{"compound": "reaction of [Rh(NH3)4(H2O)2]³⁺ with NH3 in water to yield [Rh(NH3)5(H2O)]³⁺ and H2O", "method": "ωB97M-V/C-PCM//B3LYP-D4 with no outer waters", "remark": "the same calculation in ωB97M-V/SMD missed its lab check", "log10 of the binding constant at 25 °C": 11.0}
{"compound": "aqueous equilibrium [Cd(SO4)(H2O)5] + SO4²⁻ ⇌ [Cd(SO4)2(H2O)4]²⁻ + H2O", "system": "ligand, in any protonation state: sulfate", "method": "LC-ωPBE-D3(BJ)/SMD//B3LYP-D4 with no outer waters", "remark": "the same calculation in ωB97M-V/SMD missed its lab check; the method's mean absolute error on like measurements is 10.4 log units", "log10 of the binding constant at 25 °C": 6.5}
{"compound": "[Ir(H2O)6]³⁺(aq) + C3H3N2⁻(aq) ⇌ [Ir(C3H4N2)(OH)(H2O)4]²⁺(aq) + H2O", "system": "ligand, in any protonation state: imidazole", "method": "r²SCAN-D4/SMD//B3LYP-D4 with no outer waters", "remark": "the same calculation in ωB97M-V/SMD missed its lab check; the method's mean absolute error on like measurements is 10.1 log units", "log10 of the binding constant at 25 °C": 36.9}
{"compound": "binding of C6H4O2²⁻ to [Y(C6H4O2)(H2O)7]⁺ in water to give [Y(C6H4O2)2(H2O)4]⁻ and 3 H2O", "system": "ligand, in any protonation state: catecholate", "method": "ωB97M-V/SMD//B3LYP-D4 with no outer waters", "remark": "this method missed its lab check; the method's mean absolute error on like measurements is 9.3 log units", "log10 of the binding constant at 25 °C": 22.1, "standard Gibbs energy of reaction at 25 °C [kJ/mol]": -126.0}